We ran DFT-PBEsol on Ta11NbSe48I4 [P2] and found that its crystallographic density D$_{x}$ is 6.318 g/cm^3, its ⟨d$_{NN}$⟩ is 2.488 angstrom, its unit-cell parameter a is 9.381 angstrom, its unit-cell parameter b is 19.05 angstrom, its unit cell dimension c is 9.387 angstrom and its β (conventional cell) is 90.01 °.

When Mn2CoNi12 [C2/m] is calculated with DFT-r2SCAN, the crystallographic density D$_{x}$ is 8.822 g/cm^3, the ⟨d$_{NN}$⟩ is 2.467 angstrom, the unit-cell parameter a is 4.325 angstrom, the unit-cell parameter b is 7.488 angstrom, the unit cell dimension c is 10.25 angstrom and the β (conventional cell) is 98.07 °.

We ran DFT-PBEsol on Li3CeBi2 [C2/m] and found that its crystallographic density D$_{x}$ is 6.998 g/cm^3, its ⟨d$_{NN}$⟩ is 2.878 angstrom and its mean bond length at the Bi site for 10-fold coordination is 3.077 angstrom.

When WHfS$_{4}$ [C2/m, monoclinic] is calculated with r2SCAN+rVV10, the crystallographic density D$_{x}$ is 6.841 g/cm^3, the ⟨d$_{NN}$⟩ is 2.451 angstrom, the unit-cell parameter a is 13.16 angstrom, the unit-cell parameter b is 3.402 angstrom, the unit cell dimension c is 5.930 angstrom and the β (conventional cell) is 116.3 °.